{"formula": "adsorbed CH3CH2CH on Si/Ti-terminated Ti5Si3(0001)", "xc": "rev-vdW-DF2", "remark": "this method missed its lab check; the program warned about an electronic state", "E_f (vs. CH4(g), H2(g)) [eV]": 0.90}
{"formula": "a-In-Ga-O (cation ratio In:Ga = 3:1)", "case": "O atom (bonded to 3 In and 1 Ga; 3.54 Å from the defect) at interstitial H (charge +1; as a hydroxyl; nearest metals In at 2.6 Å, In at 2.6 Å, In at 2.6 Å, In at 2.8 Å and In at 3.2 Å)", "xc": "LAK on r2SCAN geometries", "remark": "such values missed their lab check; a learned potential made the glass; includes a lasting rearrangement of the glass", "¹⁷O QCC (C_Q) [MHz]": 2.93}
{"formula": "SiH3Cl* on Ni/Si-terminated NiSi(111) bearing 0.6 pre-adsorbed 1,4-diisopropyl-1,4-diazabutadiene (iPr-dad) molecules per nm²", "case": "1.54 nm² cell, iPr-dad: 1,4-diisopropyl-1,4-diazabutadiene", "xc": "optB88-vdW//rev-vdW-DF2", "remark": "the same calculation in rev-vdW-DF2 missed its lab check on clean surfaces; an adsorbed state may be short-lived; the clean surface's cell may differ in width", "change in adsorption energy relative to the clean surface (positive = weaker binding) [eV]": -0.05}
{"formula": "loss of one H atom from adsorbed N2H4 to the Mo(110) surface, leaving NH2NH* and H*, at a (CH3)3CN precoverage of 2.9 per nm²", "case": "A = 1.75 nm²", "xc": "RPBE//rev-vdW-DF2", "remark": "not checked against measurements", "reaction energy E_rxn, non-interacting separate adsorbates [eV]": -1.37}